First-principles data

1. Cd3Mg2Se4Te (Cm): PET-OMat-S (machine-learned potential) (remark: without LO-TO splitting) top zone-centre optical mode 278 1/cm
2. Ca1 Li5 (P6/mmm, no. 191): PBE (remark: without LO-TO splitting) top zone-centre optical mode 369 1/cm
3. hcp Ti, -0.5% biaxial strain parallel to (0001): PBE (remark: without LO-TO splitting) top zone-centre optical mode 180 1/cm
4. Ba1 O6 Zr3 (P4/mmm, no. 123): MACE-MPA-0 (machine-learned potential) (remark: without LO-TO splitting) top zone-centre optical mode 734 1/cm